First-principles data

Crystal, Space group, Theory, Remark, Net moment [μB per atom]
B4Fe8Ho3Mn3, P6/mmm, r²SCAN, 4f moments left out, 1.4
CoP4Sr5, P21, r²SCAN, -, 0.0